Crystal; Case; Functional; Remark; Threshold Xe ion energy for any lasting displacement damage [eV]; E_min of electrons to transfer Ed (any surviving defect) [keV]
HfO2; recoiling Hf atom, monoclinic baddeleyite structure, axes a < b < c, β = 99°, bonded to 7 O, 192-atom cell at 0 K, kicked about 3° off the line of one of its bonds, away from that neighbour, 16° from pointing at a bonded neighbour, 68° from the c axis, on a line that passes 0.6 Å from the O atom 2.1 Å ahead; r²SCAN molecular dynamics; "this method missed its lab check in oxides; from the kinematics of one head-on collision with a free atom"; 60.4; 1760